Anti-site disordering in vanadium disilicide (P6_222) (degree of long-range order η = 0.50, 1 for perfect order, 0 for a random alloy) was studied in GGA-PBEsol (remark: the lattice partly rebuilt itself on relaxing; a cell changed shape, which a film might not allow), where its typical nearest-neighbor distance d(V–V) equals 2.63 Å, its typical dNN(V→Si) equals 2.44 Å and its typical nearest-neighbor distance d(Si–Si) equals 2.45 Å.